Computed values

Task: estimate the DFT (r2SCAN) result for Ba2Ca(BO3)2 (C2/m).
Answer: phonon free energy F_ph(50 K) 82 meV per atom, phonon free energy F_ph(100 K) 80 meV per atom, phonon free energy F_ph(200 K) 69 meV per atom, phonon free energy F_ph(298 K) 51 meV per atom, phonon free energy F_ph(600 K) -38 meV per atom and phonon free energy F_ph(1000 K) -207 meV per atom

Task: estimate the DFT (r2SCAN) result for ScSnNbO₆ (#102).
Answer: phonon free energy F_ph(50 K) 69 meV per atom, phonon free energy F_ph(100 K) 68 meV per atom, phonon free energy F_ph(200 K) 61 meV per atom, phonon free energy F_ph(298 K) 46 meV per atom, phonon free energy F_ph(600 K) -34 meV per atom and phonon free energy F_ph(1000 K) -196 meV per atom

Q: What does DFT (r2SCAN) give for Sn₂P₂S₆ (#14)?
A: The phonon free energy F_ph(50 K) is 42 meV per atom, the phonon free energy F_ph(100 K) is 38 meV per atom, the phonon free energy F_ph(200 K) is 18 meV per atom, the phonon free energy F_ph(298 K) is -10 meV per atom, the phonon free energy F_ph(600 K) is -138 meV per atom and the phonon free energy F_ph(1000 K) is -366 meV per atom.

Q: What does DFT (r2SCAN) give for SrRuO4 (I41/a)?
A: The phonon free energy F_ph(50 K) is 60 meV per atom, the phonon free energy F_ph(100 K) is 57 meV per atom, the phonon free energy F_ph(200 K) is 43 meV per atom, the phonon free energy F_ph(298 K) is 21 meV per atom, the phonon free energy F_ph(600 K) is -84 meV per atom and the phonon free energy F_ph(1000 K) is -279 meV per atom.